Computed values

MgAl2O4 spinel (Fd-3m), Sb on Al's site
functional: r²SCAN
minimum Sb–O interatomic distance in charge state +2: 1.96 angstrom
magnitude of the Sb displacement from its lattice site for defect charge +2: 0.00 angstrom
minimum Sb–O interatomic distance in charge state -2: 2.24 angstrom
magnitude of the Sb displacement from its lattice site for defect charge -2: 0.01 angstrom
minimum Sb–O interatomic distance in charge state -3: 2.35 angstrom
magnitude of the Sb displacement from its lattice site for defect charge -3: 0.06 angstrom